{"formula": "Y2SeS2", "sg": "C2/c, #15", "xc": "r2SCAN+SOC", "energy of mixing from Y2Se3 and Y2S3 in the C2/c structure [meV/atom]": -8.682}